trigonal ZrWHfC3 (P3m1, No. 156)
functional: PET-OMAD-S (machine-learned potential)
heat of formation: -0.67 eV per atom